Calculated properties

Within HSE06 at r2SCAN's lattice, the La–N complex (La_Hf–N_O) in hafnon (hafnium silicate) (charge state 0, Cs symmetry) is found to have a N-Si bond distance at the defect site of 1.776 Å. Ti_Ga at the Ga core of the Lomer edge dislocation in gallium arsenide (F-43m) (Burgers vector 1/2⟨110⟩, line along ⟨110⟩, glide plane (001), core structure: 5/7 ring, one defect per 16.0 Å of line) was studied in DFT-r2SCAN (remark: this method missed its lab check in Si; may be much too strong, as the cell's other dislocations add to the shear; the crystal between the cell's cores is strongly sheared), where its dislocation binding energy of the defect with charge +1, positive if attractive equals 0.68 eV.